Computed values

1. GaAlAsSb (#160): PET-OMAD-S (machine-learned potential) B_0 54 GPa